## Ge-centred dangling bond with Si₂Ge back-bonds near the SiO2/Si0.5Ge0.5(001) interface with Si0.5Ge0.5 at its own relaxed lattice constant, 0.5 Å into the Si0.5Ge0.5 from interface 2, total charge 0, reaction: Ge• + H2O → Ge-OH + H
LC-ωPBE results
remark: one path at one site in one model; the released atom ends up bonded, not free; not checked against measurements
initial-state energy relative to the isolated neutral dangling bond and gas-phase H2O: 0.04 eV
transition-state energy relative to the isolated neutral dangling bond and gas-phase H2O: 1.36 eV
relative energy of the final state (zero: separated neutral dangling bond and H2O gas molecule): 0.20 eV

## Al(NH2)2F···NH3 precursor complex on the gas-phase protolysis pathway to Al(NH2)3 + HF, singlet
ωB97X-D3(BJ) results
r(H–F) for the bond made in the reaction: 2.68 Å
H-F MBO (bond formed on reaction): 0.00

## 2H-WS2 (P63/mmc) with a substitutional I_S density of 3.7×10²⁰ cm⁻³ (1% of the S sublattice), bulk layered crystal, periodic array of neutral dopants, at the undoped r2SCAN+rVV10 lattice, no spin-orbit coupling
r²SCAN on r²SCAN+rVV10 geometries results
remark: not checked against measurements; its carriers are neither clearly free nor bound
separation above the conduction band edge of the valley at 0.25 of the way from K to H, undoped host: 0.169 eV

## amorphous In-Ga-Zn-O (In:Ga:Zn = 1:3:6), Zn atom (bonded to 4 O; 3.63 Å from the defect) at an O vacancy holding one H (charge +1; as H on metal; the missing O was bonded to 4 Zn; nearest metals Zn at 1.8 Å, Zn at 2.1 Å, Zn at 2.7 Å, Zn at 2.8 Å and Ga at 3.5 Å)
r2SCAN meta-GGA results
remark: such values missed their lab check; a learned potential made the glass
C_Q (e²qQ/h) of ⁶⁷Zn: 27.8 MHz
electric-field-gradient (EFG) asymmetry η: 0.46

## amorphous In-Ga-Zn-O (In:Ga:Zn = 3:1:1), O atom (bonded to 3 In and 1 Ga; to 3 In and 1 Zn without the defect; 3.85 Å from the defect) at an O vacancy with one H 3.9 Å away (charge +1; as H on metal; the missing O was bonded to 1 In and 3 Zn; the metals nearest to the vacant site are Zn at 2.0 Å, Zn at 2.1 Å, Zn at 2.4 Å, In at 2.5 Å and In at 3.0 Å)
LAK on r²SCAN geometries results
remark: such values missed their lab check; a learned potential made the glass
¹⁷O quadrupole coupling constant (C_Q): -1.20 MHz

## transition state in the aqueous cleavage of Ti-O in the Ti(OH)3-OTi(OH)3 model cluster of TiO2 by the OH⁻ ion, 1 further explicit water, etchant at 1 mol/L, hydrolysis; at this point: Ti-O breaks
ωB97M-V/SMD//B3LYP-D4 results
Ti(central)–O(leaving) Wiberg index: 0.08
IAO partial charge of the central Ti: 1.49 e
IAO partial charge of the leaving oxygen atom: -0.84 e

## LaSi2 (space group I41/amd), anti-site disordering, long-range order parameter 0.74, where 1 is ordered and 0 random
DFT (PBEsol) results
remark: from only two cells; the lattice partly rebuilt itself on relaxing; a cell changed shape, which a film might not allow; not fully relaxed
shortest La–La distance: 2.99 Å
minimum La–Si nearest-neighbor distance: 2.71 Å
shortest Si–Si distance: 2.27 Å

## sphalerite ZnSe, Se_Zn, net spin 0 μB at charge +2 and 1 μB at charge +1
DD-r²SCAN results
remark: a lower electronic state was found; the carrier changes its orbital on the way; from an extrapolated curve; such barriers missed their lab check, and real ones can be far lower
classical barrier for electron capture at charge state +2 (configuration-coordinate diagram): 0.62 eV

## amorphous In-Ga-Zn-O (In:Ga:Zn = 3:2:1), In atom (bonded to 6 O; 3.90 Å from the defect) at interstitial H (charge -1; as H on metal; nearest metals In at 1.8 Å, In at 2.2 Å, Zn at 2.8 Å, In at 3.2 Å and Ga at 3.4 Å)
HSE06 on r²SCAN geometries results
remark: such values missed their lab check, which had only other elements; a learned potential made the glass; usually not the lowest form at this charge
C_Q(¹¹⁵In): 365 MHz

## bare MgO(100), ordered monolayer of the alcohol C4H10O (R-OH → RO* + H*, R = butyl, H* on a surface anion)
r²SCAN+rVV10 on rev-vdW-DF2 geometries results
remark: this kind of calculation missed its lab check; at one density or more, protons moved, so the layer isn't quite the equation's product
surface coverage that minimizes the energy per molecule (out of 3.25, 3.79 and 4.55): 3.25 molecules/nm²

## (101) surface of α-cristobalite SiO2 with 4.9 Q³ silanols/nm², band of the bend of OH bonded to Hf and Si (mixed with the Si-O stretch of OH bonded to Si; bend of OH bonded to Si; the higher in wavenumber of 2 such; 2 modes per cell) at the reacting site before the step Hf-O-H* + ZnEt2 → Hf-O-ZnEt* + C2H6 (earlier: HfCl4 binds at O-H and loses Cl as HCl, then H2O replaces the grafted group's Cl with OH, releasing HCl (three times)), 1.6 nm² cell
r²SCAN+rVV10 results
remark: such values missed their lab check in r2SCAN+rVV10
intensity-weighted band center in the harmonic approximation: 1004 cm-1

## [PtI(H2O)3]⁺ in aqueous solution, square planar, singlet
ωB97M-V/SMD//B3LYP-D4 with no outer waters results
ε_HOMO: -8.997 eV
orbital energy of the possibly diffuse LUMO: -0.381 eV
continuum solvation energy: -343.3 kJ mol⁻¹
μ about the COM: 13.65 D